DFT results

| Crystal | Symmetry | Method | Formation energy per atom [eV atom⁻¹] |
|---|---|---|---|
| W3SiGe5 | C2 | SevenNet-0 (machine-learned potential) | -0.06 |